Simulation summary

Calculations on interstitial S (S$_\text{i}$) diffusion in HZO (Pc, No. 7) (an ordered alloy, path: the lowest for long-range travel along one line, charge +2) with DFT (r2SCAN) (remark: a rival form or path lies close; not checked against measurements) yield a ΔV$_{m}$ (> 0 if the migration barrier rises under compression) of 7.5 Å^3, a dE_m/dε for in-plane biaxial strain, (001) plane (ε > 0 in tension) of -269 meV/% and a change in migration barrier per unit tensile strain, uniaxial stress along [100] of -129 meV/%. With DFT (r2SCAN), we obtain for interstitial Ag (Ag$_\text{i}$) diffusion in ferroelectric orthorhombic hafnium oxide (path: the lowest for long-range travel along one line, charge 0) (remark: a rival form or path lies close; not checked against measurements) a ΔV$_{m}$ (> 0 if the migration barrier rises under compression) of 2.8 Å^3. With DFT (PBEsol), we obtain for interstitial As (As$_\text{i}$) diffusion in rutile tin dioxide (P4$_{2}$/mnm, No. 136) (path: the lowest for long-range travel, charge +3) (remark: depends on the cell's size; a rival form or path lies close; not checked against measurements) a ΔV$_{m}$ (> 0 if the migration barrier rises under compression) of -1.2 Å^3, a dE_m/dε for in-plane biaxial strain, (001) plane (ε > 0 in tension) of 238 meV/% and a change in migration barrier per unit tensile strain, uniaxial stress along [100] of 46 meV/%. Calculations on interstitial Ni (Ni$_\text{i}$) diffusion in diamond-cubic germanium (path: the lowest for long-range travel, charge 0) with DFT (r2SCAN) (remark: an unconfirmed saddle; this method missed its lab check) yield a ΔV$_{m}$ (> 0 if the migration barrier rises under compression) of -2.6 Å^3, a strain derivative of the migration barrier for biaxial strain in the (001) plane (tensile positive), minimum over orientations of 11 meV/%, a maximum ∂E$_{m}$/∂ε$_{biax}$ over orientations, (001) plane, tensile strain positive of 23 meV/%, a minimum strain derivative of the migration barrier over orientations, uniaxial stress along [110] (tensile strain positive) of 1 meV/% and a maximum strain derivative of the migration barrier over orientations, uniaxial stress along [110] (tensile strain positive) of 22 meV/%. With DFT (r2SCAN), we obtain for Cu migration by the interstitial mechanism in beta-Ga2O3 (C2/m) (path: the lowest for long-range travel along one line, charge +2) (remark: a rival form or path lies close; not checked against measurements) a ΔV$_{m}$ (> 0 if the migration barrier rises under compression) of -1.0 Å^3. Calculations on interstitial B (B$_\text{i}$) diffusion in hafnium silicate (I4$_{1}$/amd, No. 141) (path: the lowest for long-range travel along one line, charge -1) with hybrid DFT (HSE06) (remark: a rival form or path lies close; not checked against measurements) yield a ΔV$_{m}$ (> 0 if the migration barrier rises under compression) of -8.0 Å^3, a dE_m/dε for in-plane biaxial strain, (001) plane (ε > 0 in tension) of 202 meV/%, a minimum strain derivative of the migration barrier over orientations, uniaxial stress along [100] (tensile strain positive) of -14 meV/% and a maximum strain derivative of the migration barrier over orientations, uniaxial stress along [100] (tensile strain positive) of 207 meV/%. Calculations on interstitial Ge (Ge$_\text{i}$) diffusion in carbon (Fd$\bar{3}$m, No. 227) (path: the lowest for long-range travel, charge +2) with hybrid DFT (HSE06) (remark: a rival form or path lies close; the same calculation in r2SCAN missed its lab check) yield a ΔV$_{m}$ (> 0 if the migration barrier rises under compression) of -0.7 Å^3, a strain derivative of the migration barrier for biaxial strain in the (001) plane (tensile positive), minimum over orientations of 15 meV/%, a maximum ∂E$_{m}$/∂ε$_{biax}$ over orientations, (001) plane, tensile strain positive of 64 meV/%, a minimum strain derivative of the migration barrier over orientations, uniaxial stress along [110] (tensile strain positive) of -346 meV/% and a maximum strain derivative of the migration barrier over orientations, uniaxial stress along [110] (tensile strain positive) of 368 meV/%. With RPBE, we obtain for vacancy-mediated Re diffusion on the Nb sublattice in niobium (Im$\bar{3}$m, No. 229) (path: the lowest for long-range travel) (remark: the same calculation in PBEsol missed its lab check) a ΔV$_{m}$ (> 0 if the migration barrier rises under compression) of 0.7 Å^3, a strain derivative of the migration barrier for biaxial strain in the (110) plane (tensile positive), minimum over orientations of -34 meV/%, a maximum ∂E$_{m}$/∂ε$_{biax}$ over orientations, (110) plane, tensile strain positive of 27 meV/% and a change in migration barrier per unit tensile strain, uniaxial stress along [100] of -2 meV/%. With RPBE, we obtain for W migration by the vacancy mechanism in Pt (Fm-3m) (path: the lowest for long-range travel, on Pt's site, paired with a vacancy of Pt) (remark: the same calculation in PBEsol missed its lab check) a ΔV$_{m}$ (> 0 if the migration barrier rises under compression) of 4.2 Å^3, a strain derivative of the migration barrier for biaxial strain in the (111) plane (tensile positive), minimum over orientations of -77 meV/%, a maximum ∂E$_{m}$/∂ε$_{biax}$ over orientations, (111) plane, tensile strain positive of -13 meV/%, a minimum strain derivative of the migration barrier over orientations, uniaxial stress along [100] (tensile strain positive) of -103 meV/% and a maximum strain derivative of the migration barrier over orientations, uniaxial stress along [100] (tensile strain positive) of 36 meV/%. Calculations on interstitial Ge (Ge$_\text{i}$) diffusion in bixbyite indium oxide (path: the lowest for long-range travel, charge +2) with DFT (r2SCAN) (remark: a rival form or path lies close; not checked against measurements) yield a ΔV$_{m}$ (> 0 if the migration barrier rises under compression) of 3.6 Å^3, a strain derivative of the migration barrier for biaxial strain in the (001) plane (tensile positive), minimum over orientations of -82 meV/%, a maximum ∂E$_{m}$/∂ε$_{biax}$ over orientations, (001) plane, tensile strain positive of 47 meV/%, a minimum strain derivative of the migration barrier over orientations, uniaxial stress along [110] (tensile strain positive) of -103 meV/% and a maximum strain derivative of the migration barrier over orientations, uniaxial stress along [110] (tensile strain positive) of 49 meV/%. With DFT (r2SCAN), we obtain for interstitial Mo (Mo$_\text{i}$) diffusion in c-silicon (path: the lowest for long-range travel, charge 0) (remark: a change of spin could lower the barrier; this method missed its lab check) a ΔV$_{m}$ (> 0 if the migration barrier rises under compression) of 15.1 Å^3, a strain derivative of the migration barrier for biaxial strain in the (001) plane (tensile positive), minimum over orientations of -126 meV/%, a maximum ∂E$_{m}$/∂ε$_{biax}$ over orientations, (001) plane, tensile strain positive of -95 meV/%, a minimum strain derivative of the migration barrier over orientations, uniaxial stress along [110] (tensile strain positive) of -70 meV/% and a maximum strain derivative of the migration barrier over orientations, uniaxial stress along [110] (tensile strain positive) of -19 meV/%. With DFT (r2SCAN), we obtain for vacancy-mediated Sn diffusion on the Zr sublattice in m-zirconia (path: the lowest for long-range travel along one line, charge -4) (remark: a rival form or path lies close; not checked against measurements) a ΔV$_{m}$ (> 0 if the migration barrier rises under compression) of -3.8 Å^3, a dE_m/dε for in-plane biaxial strain, (001) plane (ε > 0 in tension) of -44 meV/% and a change in migration barrier per unit tensile strain, uniaxial stress along [100] of 32 meV/%.